{"compound": "Tl2MnSnI6", "space_group": "R3, No. 146", "method": "r²SCAN+U+rVV10", "in-plane electron effective mass m*ab [m_0]": 0.76, "c-axis electron effective mass [m_0]": 0.55}
{"compound": "Cs2GdErTe4", "space_group": "P-3m1, No. 164", "method": "r²SCAN+rVV10", "in-plane electron effective mass m*ab [m_0]": 0.51, "c-axis electron effective mass [m_0]": 0.68}
{"compound": "NaSc(SeO3)2", "space_group": "Pnma, No. 62", "method": "r²SCAN", "electron effective mass along the b axis [m_0]": 3.5, "c-axis electron effective mass [m_0]": 6.0, "electron effective mass along a [m_0]": 6.2}
{"compound": "Cr2Ta2O11", "space_group": "R-3m, No. 166", "method": "r²SCAN+rVV10", "in-plane electron effective mass m*ab [m_0]": 1.0}
{"compound": "Cs2SrU2O7", "space_group": "I4/mmm, No. 139", "method": "r²SCAN+U", "in-plane electron effective mass m*ab [m_0]": 3.2}
{"compound": "BiHfSbO6", "space_group": "P-31c, No. 163", "method": "r²SCAN", "in-plane electron effective mass m*ab [m_0]": 0.41, "c-axis electron effective mass [m_0]": 0.75}
{"compound": "Cs2RbHoF6", "space_group": "P21/c", "method": "r²SCAN", "conduction-band effective mass at 7° from the a axis [m_0]": 0.50, "electron effective mass perpendicular to that direction [m_0]": 0.48}
{"compound": "LaZrSbO6", "space_group": "P-31c, No. 163", "method": "r²SCAN", "in-plane electron effective mass m*ab [m_0]": 0.70, "c-axis electron effective mass [m_0]": 5.0}
{"compound": "ZnHfCl6", "space_group": "P-31c, No. 163", "method": "r²SCAN+rVV10", "in-plane electron effective mass m*ab [m_0]": 1.9, "c-axis electron effective mass [m_0]": 9.6}
{"compound": "Ba2FeWO6", "space_group": "R-3m, No. 166", "method": "r²SCAN+U", "in-plane electron effective mass m*ab [m_0]": 2.6, "c-axis electron effective mass [m_0]": 23}
{"compound": "SrAu2O2", "space_group": "I41/amd", "method": "r²SCAN", "in-plane electron effective mass m*ab [m_0]": 0.22, "c-axis electron effective mass [m_0]": 0.28}
{"compound": "RaPdF4", "space_group": "Cmc21", "method": "r²SCAN", "electron effective mass along a [m_0]": 2.4, "c-axis electron effective mass [m_0]": 8.1}